DFT results

Within r²SCAN, dilute O_C in V8C7 in P4_332, #212 is found to have an E_sol at the solubility limit of 1.19 eV and a relaxation volume ΔV_rel of 0.1 Å³ per solute atom.
A dilute Rh solute in theta-TaN in P-6m2 was studied in r²SCAN (remark: it replaces Ta), where its E_sol at the solubility limit equals 2.85 eV, its relaxation volume ΔV_rel equals 0.2 Å³ per solute atom and its magnetic moment m of the solute equals 0.6 μB.